OH-terminated amorphous HfO2 (6.7 OH nm⁻²), reaction O-H* + HfCp(OMe)3 → O-Hf(C5H5)(OMe)2* + MeOH (HfCp(OMe)3 = (cyclopentadienyl)trimethoxohafnium) at a full inhibitor layer of acetic acid (bound by AcOH + OH* → C2H3O2* + H2O; 6.7 per nm²), less one molecule per cell,, 1.19 nm² cell by ωB97M-V//r²SCAN+rVV10 (remark: not checked against measurements; a spectator ligand has slipped on or left its metal; one patch of a glass that a learned potential made; other bonds change too) → reaction energy (from the separated reactants to the adsorbed products) -1.02 eV